Calculated properties

Mo3Hf3As2P (space group P-62m, hexagonal)
functional: r²SCAN
interband ε2 (3 eV): 23
interband ε2 (5 eV): 11

GaCu3Y2 (space group Imm2, orthorhombic)
functional: r²SCAN
interband ε2 (3 eV): 6.0
interband ε2 (5 eV): 6.6

PtNi2Se4 (space group Fd-3m, cubic)
functional: r²SCAN
interband ε2 (0.5 eV): 59
interband ε2 (0.75 eV): 48
interband ε2 (1 eV): 36
interband ε2 (1.25 eV): 30
interband ε2 (1.5 eV): 26
interband ε2 (2 eV): 18

CrFe2GaC (space group P4/mmm)
functional: r²SCAN
interband ε2 (3 eV): 13
interband ε2 (5 eV): 12

Cd4NaAs3 (space group R-3m, rhombohedral)
functional: r²SCAN
interband ε2 (3 eV): 17
interband ε2 (5 eV): 8.3

Al2RuCo (space group P4/mmm, tetragonal)
functional: r²SCAN
interband ε2 (3 eV): 10
interband ε2 (5 eV): 4.4

Pt7ScGe2 (space group I4/mmm, tetragonal)
functional: r²SCAN
interband ε2 (3 eV): 17
interband ε2 (5 eV): 9.0

CaLaPd (space group P21/c)
functional: r²SCAN
interband ε2 (3 eV): 6.4
interband ε2 (5 eV): 5.4